Calculated properties

At the DD-RSH-CAM level, a substitutional Pd impurity at the Ca site (Pd_{Ca}) in α-calcium fluoride (remark: this charge state isn't settled) shows a distance from the Pd atom to its nearest neighbour, F (charge -3) of 2.65 Å, a displacement of the Pd atom from the lattice site (charge -3) of 1.14 Å, a distance from the Pd atom to its nearest neighbour, Ca (charge -4) of 2.85 Å and a displacement of the Pd atom from the lattice site (charge -4) of 1.17 Å.